DFT results

At the PBEsol level, Mg2GeZnO4 (space group Amm2) shows a calculated band gap of 1.26 eV.
At the SCAN level, Pb2GaNbO6 (space group P4/mmm) (under biaxial strain of +1% in the (100) plane, other dimensions fixed) shows a calculated band gap of 1.64 eV.
At the PBEsol+D3(BJ) level, As3N5 (space group Imm2) ((100) plane strained biaxially by +2.4%) shows a calculated band gap of 0.90 eV.
At the mBJ level, Y3InAlN5 (space group Cm) (on the lattice of Sc3InAlN5) shows a calculated band gap of 1.89 eV.
According to PBE+D3(BJ), Nb3ReS4Se4 (space group P3m1) has a calculated band gap of 0.00 eV.
According to LDA, NbSnS2Se2 (space group P2/m) ((100) plane strained biaxially by -0.8%) has a calculated band gap of 0.00 eV.
At the HSE06@PBE level, Al4P3Sb (space group Cm) (+3.6% shear strain between [010] and [001]) shows a calculated band gap of 1.22 eV.
At the r2SCAN level, InGaAlSb3 (space group P3m1) (+2.25% uniaxial strain along [1-100], other dimensions held) (remark: doubtful: so small a gap may close between the k-points) shows a calculated band gap of 0.06 eV.
At the HSE06 level, LiBeP (space group P4/nmm) ((001) plane strained biaxially by +0.5%) shows a calculated band gap of 1.86 eV.
At the PBE0@PBE level, ordered W0.25Mo0.75S0.75Te1.25 (space group Pm) (at 4 GPa) shows a calculated band gap of 1.52 eV.
According to PBE, HfZrTi2O8 (space group C222) (+0.8% uniaxial strain along [001]) has a calculated band gap of 2.18 eV.
At the r2SCAN level, CrTi3ZrN5 (space group I4mm) shows a calculated band gap of 0.00 eV.
According to rVV10, Ga2S2Se (space group P-3m1) has a calculated band gap of 0.00 eV.
According to GFN1-xTB (tight binding), TaMo3S4Se4 (space group P3m1) (-2% biaxial strain in the (0001) plane) (remark: doubtful: it relaxed to a cell whose proportions differ from the given one's by over 8%) has a calculated band gap of 0.00 eV.
At the r²SCAN+rVV10 level, ordered Sb2Se0.5S0.5 (space group P3m1) shows a calculated band gap of 0.00 eV.
At the HSE06 level, ordered SnS0.5Se1.5 (space group Pm) (+2.4% uniaxial deformation along [001], cell otherwise fixed) (remark: doubtful: the k-points may have missed a band edge, or a crossing of bands) shows a calculated band gap of 1.18 eV.